DFT results

crystal; symmetry; system; method; two-signed Seebeck coefficient at room temperature [uV/K]
Bi2Sb2Se3; R-3m; temperature: 300, doping: 20; r²SCAN; 0